| crystal | symmetry | case | method | remark | ΔEf [eV] |
|---|---|---|---|---|---|
| Ti3WCo2 | P4/mmm | neutral titanium vacancy (VTi) (14-fold site), 24-atom supercell, referenced to the pure elements | MACE-MPA-0 (machine-learned potential) | - | 3.00 |
| Mg6VFeO8 | P4/mmm | neutral vanadium on the magnesium site (site 3 of 3), 32-atom supercell, referenced to the pure elements | GGA-PBEsol | - | 2.38 |
| Au3Bi5Sb | P31m | neutral Bi vacancy (12-fold site), 27-atom cell, from the pure elements | r²SCAN | doubtful: it includes the strain energy of another functional's geometry | 0.21 |
| Zr8C4O | P-4m2 | neutral oxygen self-interstitial (O(i)), 26-atom supercell, referenced to the pure elements | r2SCAN+rVV10 | - | -5.99 |
| Mg3CdZn3O7 | Cm | neutral oxygen self-interstitial (O(i)), 28-atom supercell, referenced to the pure elements | HSE | doubtful: it includes the strain energy of another functional's geometry | 1.55 |
| Pt12AgZn3 | P4/mmm | neutral platinum vacancy (VPt) (site 5 of 5), 32-atom supercell, referenced to the pure elements | r²SCAN | - | 1.14 |
| Y6PdBi2 | P31m | neutral Bi interstitial, 27-atom cell, from the pure elements | GGA-PBEsol | doubtful: a label or description may not fit the structure that was computed | 0.00 |
| Bi2AsSe | R-3m | neutral As-on-Bi antisite, 28-atom cell, from the pure elements | LAK | doubtful: it includes the strain energy of another functional's geometry | -0.18 |
| Zr2Cr3Si | P63/mmc | neutral Si vacancy, 36-atom cell, from the pure elements | r²SCAN | - | 4.90 |
| BaAl2Se2Te2 | Cccm | neutral aluminum vacancy (VAl), 28-atom supercell, referenced to the pure elements | GGA-PBEsol | - | 3.38 |
| Ti4ZnInO2 | P-6m2 | neutral Zn-on-Ti antisite (site 2 of 2), 32-atom cell, from the pure elements | r²SCAN | - | 0.99 |
| Mg2In3GaO8 | R-3m | neutral magnesium on the indium site (MgIn), 56-atom supercell, referenced to the pure elements | PET-OMat-S (machine-learned potential) | - | -1.47 |